Simulation summary

r2SCANh run on LuSiO (R3̄m) finished: theoretical lowest direct bandgap = 1.706 eV